Computed values

When carbon disulphide [#136] (under 6 GPa pressure) is calculated with PET-OMAD-S+D3(BJ) (machine-learned potential), the volume per atom is 17.3 Å^3/atom.
When Zr2RuNiBi2 [I-42d] is calculated with HSE06 hybrid DFT, the volume per atom is 20.8 Å^3/atom.
When Na2Sc2As2O [#139] is calculated with v2-sregTM, the N(E) within ~0.2 eV of EF is 0.084 states/eV per atom.
When ordered Hf0.75Zr0.25O2 [#115] (under biaxial strain of -3% in the (110) plane) is calculated with DFT (PBEsol) (remark: without LO-TO splitting), the top zone-centre optical mode is 712 cm-1.